{"compound": "an O vacancy with added S near the interface of amorphous Al2O3 on amorphous InGaZnO4", "system": "0.7 Å into the amorphous InGaZnO4 from interface 2", "method": "DFT-r2SCAN", "remark": "one site in one model; a lower structure may be missing; includes a wider rearrangement of the stack; an unsure charge correction; not checked against measurements", "binding energy Eb referenced to an isolated S atom, positive for a bound state, for the Fermi level at the valence band maximum of amorphous InGaZnO4 [eV]": 4.85, "binding energy Eb referenced to an isolated S atom, positive for a bound state, for the Fermi level at the middle of the amorphous InGaZnO4 band gap [eV]": 3.34}
{"compound": "V_O with added S near the a-SiO2/a-InGaZnO4 interface (model 2)", "system": "2.3 Å from interface 1 on the amorphous InGaZnO4 side", "method": "DFT-HSE06", "remark": "one site in one model; not checked against measurements", "sulfur binding energy (positive when bound, relative to the free atom) for a charge-conserving reaction at q = +1 [eV]": 2.93}
{"compound": "Si dangling bond (backed by three N) with added S near the interface of SiO2 on Si3N4", "system": "2.0 Å from interface 1 on the amorphous Si3N4 side", "method": "HISS", "remark": "one site in one model; the site was built around H, so may be tight; a lower structure may be missing; the passivant also bonds to other atoms; not checked against measurements", "sulfur binding energy (positive when bound, relative to the free atom) for a charge-conserving reaction at q = +1 [eV]": 3.49, "binding energy Eb referenced to an isolated S atom, positive for a bound state, for the Fermi level at the valence band maximum of amorphous Si3N4 [eV]": 3.49}
{"compound": "V_O–S complex near the a-Al2O3/a-InGa3Zn2O8 interface", "system": "0.3 Å from interface 1 on the amorphous InGa3Zn2O8 side", "method": "DFT-HSE06", "remark": "one site in one model; not checked against measurements", "sulfur binding energy (positive when bound, relative to the free atom) for a charge-conserving reaction at q = 0 [eV]": 3.55}
{"compound": "V_O–S complex near the a-HfO2/a-InGaZn4O7 interface", "system": "0.6 Å from interface 1 on the amorphous InGaZn4O7 side", "method": "DFT-HSE06", "remark": "one site in one model; a nearby site is lower; a lower state of another sort isn't counted; includes a wider rearrangement of the stack; a lower structure may be missing; not checked against measurements", "sulfur binding energy (positive when bound, relative to the free atom) for a charge-conserving reaction at q = +2 [eV]": 2.84, "binding energy Eb referenced to an isolated S atom, positive for a bound state, for the Fermi level at the valence band maximum of amorphous InGaZn4O7 [eV]": 6.90, "binding energy Eb referenced to an isolated S atom, positive for a bound state, for the Fermi level at the middle of the amorphous InGaZn4O7 band gap [eV]": 4.43, "E_bind of S (isolated-atom reference, positive = stable against loss of the atom), EF at the amorphous InGaZn4O7 CBM [eV]": 3.77}
{"compound": "V_O–S complex near the a-Al2O3/a-InGaZn4O7 interface", "system": "0.1 Å from interface 1 on the amorphous Al2O3 side", "method": "DFT-HSE06", "remark": "one site in one model; includes a wider rearrangement of the stack; not checked against measurements", "sulfur binding energy (positive when bound, relative to the free atom) for a charge-conserving reaction at q = 0 [eV]": 4.79}